DFT results

At the r2SCAN level, monostrontium ruthenate (SrRuO3) (space group C2/m) shows a m_e* (DOS) of 6.8 m₀, a conduction-band effective DOS at 300 K of 4.4e+20 cm^-3, an energy of the next conduction band above the lowest one of 0.00 eV, an effective mass (holes) of 2.2 m₀, a hole DOS effective mass of 8.1 m₀ and a 300 K effective density of valence-band states N_V of 5.8e+20 cm^-3.